Calculations on Al on Hf's site next to W on Hf's site in HfZrO4 (space group Pc) (polar orthorhombic phase, Hf and Zr in alternate (001) planes, charge -1, spin 1, about C1 symmetry, nucleus: Zr with 7 O at 2.09 to 2.29 Å, 3.38 Å from the atom with the most spin) with HSE06 (remark: hardly checked against measurements for such a metal; the isotropic part is numerically unsure by about 3 MHz; the isotropic part lacks core polarization) yield an A(⁹¹Zr) principal value (smallest in magnitude) of -5.65 MHz, an intermediate-magnitude principal value of the ⁹¹Zr hyperfine tensor of -6.27 MHz and a largest-magnitude principal value of the ⁹¹Zr hyperfine tensor of -7.59 MHz.